Simulation summary

Task: estimate the r²SCAN+rVV10 result for a loss peak (mostly the bend of OH bonded to Hf and Si) in the infrared difference spectrum (after less before, reacting groups only, field normal to the surface, 20 cm-1 line width) of the step O-HfI3* + H2S → O-HfI2(SH)* + HI (earlier: HfI4 binds at O-H and loses I as HI) on α-cristobalite SiO2(101) with 4.9 single silanols per nm² (1.6 nm² cell) (remark: not checked against measurements; the product may have lower forms).
Answer: IR int. loss (normalized per cell, height-matched single line) 100 km/mol